Computed values

Ga2Al4N3P3 (Cm, No. 8), (100) biaxial strain, ε = +2% by HSE06 -> longest distance from Al to its first shell of neighbours 2.032 Å, strain normal to the (100) plane -1.306 %
FeRu3Al12 (Amm2, No. 38), (001) biaxial strain, ε = -1.5% by r2SCAN -> longest distance from Al to its first shell of neighbours 2.551 Å, strain normal to the (001) plane 0.879 %
Al2Se5 (C2/m, No. 12), external pressure of 3 GPa by r2SCAN+D3(BJ) -> longest distance from Al to its first shell of neighbours 2.425 Å, change in volume -9.545 %
CoNiCu4Al4 (Cm, No. 8), external pressure of 4.5 GPa by r2SCAN -> longest distance from Al to its first shell of neighbours 2.989 Å, change in volume -3.001 %
Au8Zn2Al (C2/m, No. 12), (100) biaxial strain, ε = -3% by r2SCAN -> longest distance from Al to its first shell of neighbours 3.314 Å, strain normal to the (100) plane 5.440 %
Hf4Fe4Cu2Rh2AlIn3 (Fmm2, No. 42) by PBEsol -> longest distance from Al to its first shell of neighbours 2.634 Å
AgAlO2 (Pna21), +0.5% uniaxial strain along [010] by r2SCAN -> longest distance from Al to its first shell of neighbours 1.764 Å, mean transverse strain -0.204 %
IrRh5Al8 (P2/m), -0.75% biaxial strain in the (001) plane by r2SCAN -> longest distance from Al to its first shell of neighbours 3.107 Å, strain normal to the (001) plane 0.631 %
In3AlP3As (Cm, No. 8), (010) biaxial strain, ε = +1.2% by r2SCAN -> longest distance from Al to its first shell of neighbours 2.480 Å, strain normal to the (010) plane -0.763 %
K2Fe2AlGaH12 (C2), +3% biaxial strain in the (001) plane by r2SCAN -> longest distance from Al to its first shell of neighbours 1.812 Å, strain normal to the (001) plane -2.061 %
La4Y3AlO12 (P-1, No. 2), (100) biaxial strain, ε = -2.4% by r2SCAN -> longest distance from Al to its first shell of neighbours 1.987 Å, strain normal to the (100) plane 2.261 %
RhPt2AlGa (Cmmm, No. 65), (100) biaxial strain, ε = +2.4% by r2SCAN -> longest distance from Al to its first shell of neighbours 2.608 Å, strain normal to the (100) plane -2.050 %
Ag5Al6 (Immm, No. 71) by PBEsol -> longest distance from Al to its first shell of neighbours 3.313 Å
TaMoAuAl5 (Pmm2, No. 25) by r2SCAN -> longest distance from Al to its first shell of neighbours 3.019 Å
GaAl5As6 (Pmm2), -1.2% biaxial strain in the (001) plane by PBEsol -> longest distance from Al to its first shell of neighbours 2.451 Å, strain normal to the (001) plane 1.184 %
Cr4Al11 (P-1, No. 2), [100] axis strained uniaxially by +1.2% by PBEsol -> longest distance from Al to its first shell of neighbours 3.250 Å, mean transverse strain -0.202 %
Ga2Al4P3As3 (Pm), -0.5% biaxial strain in the (001) plane by r2SCAN -> longest distance from Al to its first shell of neighbours 2.454 Å, strain normal to the (001) plane 0.229 %
HfZr2CoNi2Al3 (Amm2, No. 38), (001) biaxial strain, ε = +1% by r2SCAN -> longest distance from Al to its first shell of neighbours 3.021 Å, strain normal to the (001) plane -0.959 %
Ba3Al2In4 (C2/m, No. 12), external pressure of 3 GPa by r2SCAN -> longest distance from Al to its first shell of neighbours 3.051 Å, change in volume -7.161 %
Ti4Mn2Rh4Au2Al3Ga (Fmm2, No. 42), [010] axis strained uniaxially by +3% by r2SCAN -> longest distance from Al to its first shell of neighbours 3.272 Å, mean transverse strain -0.917 %
Al5As4Sb (Imm2, No. 44), (001) biaxial strain, ε = +2.4% by HSE06 -> longest distance from Al to its first shell of neighbours 2.666 Å, strain normal to the (001) plane -2.333 %
AlO (aluminum(II) oxide) (Imm2, No. 44), (010) biaxial strain, ε = -1% by HSE06 -> longest distance from Al to its first shell of neighbours 1.804 Å, strain normal to the (010) plane 0.788 %
Mg2AlSi2 (Immm), +0.8% uniaxial strain along [010] by r2SCAN -> longest distance from Al to its first shell of neighbours 2.559 Å, mean transverse strain -0.126 %
Al2W2O7 (C2/m, No. 12), external pressure of 10 GPa by r2SCAN -> longest distance from Al to its first shell of neighbours 1.819 Å, change in volume -7.162 %